First-principles data

According to HSE06, a regular Si-Si bond with added 2 F near the interface of SiO2 on relaxed Si0.25Ge0.75(001) (distance from interface 2 into the Si0.25Ge0.75: 0.7 Å) (remark: one site in one model; not checked against measurements) has a binding energy (positive if bound) relative to 2 separate atoms of interstitial F 8.6 Å into the Si0.25Ge0.75 (Fermi level at the VBM of Si0.25Ge0.75) of 4.18 eV, a binding energy (positive if bound) relative to 2 separate atoms of interstitial F 8.6 Å into the Si0.25Ge0.75 (Fermi level at mid-gap of Si0.25Ge0.75) of 3.81 eV and a binding energy (positive if bound) relative to 2 separate atoms of interstitial F 8.6 Å into the Si0.25Ge0.75 (Fermi level at the CBM of Si0.25Ge0.75) of 2.97 eV.